Au₄Tl₂KRbTe₄ in C2/m; PET-MAD-S 1.6 (machine-learned potential); bulk modulus: 33 GPa
cesium potassium sulfide CsKS in F-43m; PET-OMat-S+D3(BJ) (machine-learned potential); bulk modulus: 18 GPa
rubidium lanthanum tin bromide RbLaSnBr₆ in P312; GGA-PBEsol; bulk modulus: 10 GPa
lanthanum hafnium niobium oxide LaHfNbO₆ in P-31c; SevenNet-l3i5+D3(BJ) (machine-learned potential); bulk modulus: 134 GPa
Y2Se2Te in Immm; DFT-LDA; bulk modulus: 46 GPa
barium calcium mercury antimonide BaCaHgSb₂ in Cmc2₁; SevenNet-0 (machine-learned potential); bulk modulus: 30 GPa
strontium titanium niobium oxide Sr₂TiNbO₆ in I4/m; PET-OMAD-S (machine-learned potential); bulk modulus: 171 GPa
AlTiPt₆ intermetallic in P4/mmm; EAM (force field); bulk modulus: 233 GPa
magnesium lanthanum copper germanide MgLaCu₂Ge₂ in P-3m1; SevenNet-l3i5 (machine-learned potential); bulk modulus: 80 GPa
Ag₂CaSiS₄ in I222; GGA-PBEsol; bulk modulus: 54 GPa
Ni₂Rh₃TiHf₂B in Amm2; GGA-PBEsol; bulk modulus: 221 GPa
barium lead gallium oxide BaPb₃Ga₄O₁₀ in P1; SevenNet-0 (machine-learned potential); bulk modulus: 55 GPa
MgZrZn intermetallic in P4/nmm; HISS; bulk modulus: 66 GPa
La₂PtAgZn₄ intermetallic in Amm2; SevenNet-l3i5 (machine-learned potential); bulk modulus: 75 GPa
ZnCd₃S₂Te₂ in R3m; Stillinger-Weber (force field); bulk modulus: 54 GPa
Ta₆RuCo intermetallic in Pm-3; GGA-PBEsol; bulk modulus: 237 GPa
AlGeSb in R-3m; PET-OMAD-S (machine-learned potential); bulk modulus: 50 GPa
MgThI6 in P-31m; SevenNet-l3i5+D3(BJ) (machine-learned potential); bulk modulus: 10 GPa
Sr2Ca2IBr7 in Cm; rVV10; bulk modulus: 16 GPa
Lu₂SrS₂H₄ in I4/mmm; PBEsol+D3(BJ)+SOC; bulk modulus: 84 GPa
Sc3RhIn2 in P4/mmm; GGA-PBEsol; bulk modulus: 89 GPa
GeSi₇ in Pmm2; GGA-PBEsol; bulk modulus: 91 GPa
MnNi₅ intermetallic in Cmmm; MACE-MPA-0 (machine-learned potential); bulk modulus: 184 GPa
MoCoRh₅In intermetallic in Pmmm; GGA-PBEsol; bulk modulus: 247 GPa
Sr₂IrGa intermetallic in R3m; SevenNet-l3i5 (machine-learned potential); bulk modulus: 14 GPa
ZrCu4Sn in F-43m; MACE-MPA-0 (machine-learned potential) (remark: doubtful: the cell is unstable against strain in DFT); bulk modulus: 99 GPa
scandium rhodium boride ScRh₃B₂ in P6/mmm; PET-MAD-S 1.6 (machine-learned potential); bulk modulus: 219 GPa
TiCo₂Al₃ intermetallic in P4/mmm; PET-OMat-S (machine-learned potential); bulk modulus: 143 GPa
lead aluminum niobium oxide Pb₂AlNbO₆ in Pmm2; GGA-PBEsol; bulk modulus: 161 GPa
lutetium tantalum niobium oxide Lu₂TaNbO₈ in P2; MACE-MPA-0+D3(BJ) (machine-learned potential); bulk modulus: 153 GPa
copper indium aluminum telluride Cu₂InAlTe₄ in I-4; GGA-PBEsol; bulk modulus: 54 GPa
beryllium zinc cadmium selenide Be₄ZnCdSe₆ in P1; GGA-PBEsol; bulk modulus: 71 GPa